Formula	Space group	System	Method	Theoretical VBM–CBM gap [eV]	measured
PbSiH₈	Amm2, orthorhombic	-	r2SCAN	0.00	-
TaRu₂	Fd3̄m, cubic	-	PBE	0.00	-
Y₃InC	Pm3̄m, cubic	+2.4% (110) biaxial strain, out-of-plane dimension fixed	r2SCAN	0.00	-
SrCaHf₂O₆	P4/mmm, tetragonal	-	LDA	3.50	-
CoPt₂Si₆	I4/mmm, tetragonal	shear strain of +4.5% between the [100] and [001] directions	PBEsol	0.00	-
antiperovskite Fe₃NiN	-	uniaxially strained by +0.75% along [110]	PBEsol	0.00	-
ordered Sn₀.₇₅Si₀.₂₅	R3m, rhombohedral	-	LAK	0.00	-
monoclinic indium(II) selenide	-	biaxially strained by +2.25% in the (010) plane	r2SCAN+rVV10	0.74	unstrained InSe (phase not stated): band gap = 1.23 eV (single crystal, 298 K, indirect)